First-principles data

According to r2SCAN+D3(BJ), GaB3N2P2 [Imm2] (+0.8% biaxial strain in the (010) plane) has a computed E<sub>g</sub>^dir of 1.972 eV.
At the r²SCAN level, a 2D form of MoTe<sub>2</sub> (under an in-plane biaxial strain of -0.5%) shows a computed E<sub>g</sub>^dir of 1.169 eV.
According to GGA-PBE, rock-salt ZrN (biaxially strained by -1.5% in the (001) plane) (remark: without LO-TO splitting) has a highest optical phonon frequency at Γ of 519 1/cm.
As measured, unstrained CuBr (zinc blende, F-43m) has a band gap of 2.91 eV (300 K). At the GGA-PBEsol level, gamma-CuBr [No. 216] ((111) biaxial strain, ε<sub>∥</sub> = +2%, ε<sub>⊥</sub> = 0) shows a computed E<sub>gap</sub> of 0.34 eV.
At the GGA-PBE level, MgC<sub>6</sub> [No. 191] shows a density ρ of 1.295 g/cm^3, a mean NN distance of 1.815 angstrom, a cell length a of 4.267 angstrom, a unit-cell parameter c of 7.835 angstrom and a mean distance d<sub>avg</sub> of the 30 nearest atoms from the Mg site of 4.457 angstrom.
Experiment gives HfN (Fm-3m) a shear modulus of 202 GPa (cubic), a Young's modulus of 530 GPa (fcc) and a Poisson's ratio of 0.25 (cubic). At the GGA-PBEsol level, B1 HfN shows a density of states N(E) averaged over approximately E<sub>F</sub> ± 0.4 eV of 0.289 states/eV per atom, an isotropic shear modulus μ (Hill approximation) of 170.8 GPa, a Young's modulus (Voigt–Reuss–Hill average) of 429.2 GPa, a VRH Poisson's ratio of 0.256, a polycrystalline longitudinal sound velocity of 6.076 km/s and a transverse elastic wave velocity in the polycrystal of 3.478 km/s.
According to PBE+D3, AlGaN<sub>2</sub> [No. 156] (P3m1 atomic arrangement with 17% mixed pairs) (remark: doubtful: it includes the strain energy of another functional's geometry) has a formation energy per atom of -1.02 eV per atom.
At the SevenNet-0 (machine-learned potential) level, Co<sub>5</sub>Ge<sub>2</sub>Si<sub>3</sub> [No. 123] (biaxially strained by +0.75% in the (001) plane) shows a volume of 11.5 Å³/atom.
At the GGA-PBEsol level, TiMn2 [P63/mmc] (+2% biaxial strain in the (0001) plane) shows a density of states N(E) averaged over approximately E<sub>F</sub> ± 0.4 eV of 1.339 states/eV per atom and a mean in-plane normal stress in the tension-positive convention of 6.893 GPa.
At the MACE-MPA-0 (machine-learned potential) level, Sn<sub>5</sub>Ge<sub>3</sub>Si<sub>4</sub> [No. 156] shows a volume of 27.1 Å³/atom.
When Ga0.25Al0.75As (alloy, F-43m) is measured, the smallest direct gap is 2.42 eV (300 K, Schottky barrier photoresponse). According to PBE+D3, Al<sub>3</sub>GaAs<sub>4</sub> [No. 6] has a computed E<sub>g</sub>^dir of 1.049 eV.
At the r²SCAN level, GaCrMn<sub>2</sub>O<sub>5</sub> [No. 194] shows a total magnetic moment per atom of 1.44 μB per atom.
At the rSCAN level, SnZrSr<sub>2</sub>O<sub>6</sub> [No. 87] shows a m<sub>e</sub>* of 0.52 m₀.
At the HSE06@PBE level, δ-HAlO<sub>2</sub> [No. 31] shows a computed E<sub>g</sub>^dir of 7.525 eV.
At the HSE06@PBE level, In2AlP2As [Imm2] (-3% uniaxial strain along [010], other dimensions held) shows a computed E<sub>g</sub>^dir of 1.861 eV.
Measurements on Ge (Fd-3m) find a Knoop hardness of 800 kgf/mm² (diamond, 298 K), a longitudinal speed of sound of 5.41 km/s, a transverse speed of sound of 3.2 km/s (cubic) and a Debye temperature of 374 K. According to GGA-PBE, diamond-cubic Ge [Fd-3m] has a hardness (Vickers, empirical estimate) of 6.759 GPa, a polycrystalline longitudinal sound velocity of 4.859 km/s, a transverse elastic wave velocity in the polycrystal of 2.977 km/s and a θ<sub>D</sub> from the mean sound velocity of 339.8 K.